Simulation summary

Task: estimate the HSE06 hybrid DFT result for a (100)-oriented film of PdNb (thickness ≈ 9 Å, indices referred to the ordered cell, V substituted for the outermost Nb).
Answer: magnetic moment per atom 0.44 Bohr magnetons per atom

Q: What does DFT (PBEsol) give for a (110)-oriented film of ZnNi4 (around 12 Å thick, {210} surface in the parent cubic setting)?
A: The magnetic moment per atom is 0.32 Bohr magnetons per atom.

Task: estimate the HLE16 result for samarium scandate (Pnma, No. 62).
Answer: magnetic moment per atom 1.00 Bohr magnetons per atom

Task: estimate the r2SCAN meta-GGA result for a Co2Mo(10-10) slab (P6_3/mmc, No. 194) (4.0 Å thick film).
Answer: magnetic moment per atom 1.19 Bohr magnetons per atom

Q: What does r2SCAN meta-GGA give for an iron platinum(100) slab (C2/m, No. 12) (8.6 Å thick film)?
A: The magnetic moment per atom is 1.81 Bohr magnetons per atom.

Task: estimate the AM05 result for a Zn6MnMg(010) slab (Amm2, No. 38) (8.3 Å thick film).
Answer: magnetic moment per atom 0.31 Bohr magnetons per atom

Task: estimate the r2SCAN meta-GGA result for a BiMnS2Br(100) slab (C2/m, No. 12) (12.5 Å thick film) (remark: not the ground state).
Answer: magnetic moment per atom 1.00 Bohr magnetons per atom

Q: What does HSE06 hybrid DFT give for the (11-20) surface of Cr2AlC (R-3m) (5.6 Å film)?
A: The magnetic moment per atom is 1.32 Bohr magnetons per atom.

Q: What does r2SCAN meta-GGA give for a Ni5O8(100) slab (C2/m, No. 12) (13.5 Å thick film) (remark: not the ground state)?
A: The magnetic moment per atom is 0.31 Bohr magnetons per atom.

Task: estimate the LDA (VWN) result for MoMn3V4 (Im-3m, No. 229).
Answer: magnetic moment per atom 0.04 Bohr magnetons per atom

Q: What does r2SCAN meta-GGA give for the (110) surface of TiNi4Al5 (P4/mmm) (4.0 Å film)?
A: The magnetic moment per atom is 0.05 Bohr magnetons per atom.

Task: estimate the HSE06 hybrid DFT result for an Au2MnMg(110) slab (P4/mmm, No. 123) (11.3 Å thick film).
Answer: magnetic moment per atom 1.14 Bohr magnetons per atom

Q: What does r2SCAN+rVV10 give for a NiPtFe2(100) slab (I4/mmm, No. 139) (7.3 Å thick film)?
A: The magnetic moment per atom is 1.85 Bohr magnetons per atom.

Q: What does BEEF-vdW give for SnV3Se8 (P-3m1, No. 164)?
A: The magnetic moment per atom is 0.26 Bohr magnetons per atom.

Task: estimate the DFT (PBEsol) result for the (001) surface of PuB12 (Fm-3m) (3.7 Å film).
Answer: magnetic moment per atom 0.37 Bohr magnetons per atom

Q: What does r2SCAN+rVV10 give for the (100) surface of HfFe4Ge6 (I-42m) (9.1 Å film) (remark: doubtful: the run may have ended in a false, metastable or unconverged electronic or spin state)?
A: The magnetic moment per atom is 0.43 Bohr magnetons per atom.

Q: What does MGGAC give for a VTa2O6(100) slab (P4_2/mnm, No. 136) (9.5 Å thick film) (remark: not the ground state)?
A: The magnetic moment per atom is 0.33 Bohr magnetons per atom.

Task: estimate the HSE06 hybrid DFT result for a MnBa2B2O6(010) slab (C2/m, No. 12) (8.0 Å thick film) (remark: not the ground state).
Answer: magnetic moment per atom 0.45 Bohr magnetons per atom

Q: What does PBEsol+SOC give for a GaCu2Mn(110) slab (Fm-3m, No. 225) (4.1 Å thick film)?
A: The magnetic moment per atom is 1.05 Bohr magnetons per atom.

Task: estimate the DFT (PBEsol) result for Mo4Cr3WMn4Al4 (P-43m).
Answer: magnetic moment per atom 0.49 Bohr magnetons per atom

Task: estimate the r2SCAN+rVV10 result for an AlNi2Pt6(001) slab (C2/m, No. 12) (7.7 Å thick film).
Answer: magnetic moment per atom 0.31 Bohr magnetons per atom

Task: estimate the HSEsol result for a Cu2Co(001) slab (P2/m, No. 10) (6.2 Å thick film) (remark: doubtful: the run may have ended in a false, metastable or unconverged electronic or spin state).
Answer: magnetic moment per atom 0.74 Bohr magnetons per atom

Task: estimate the DFT (PBEsol) result for Ni7Pt2Mn2 (C2/m, No. 12).
Answer: magnetic moment per atom 1.00 Bohr magnetons per atom

Q: What does v2-sregTM give for CoIrNiW (Ama2, No. 40)?
A: The magnetic moment per atom is 0.26 Bohr magnetons per atom.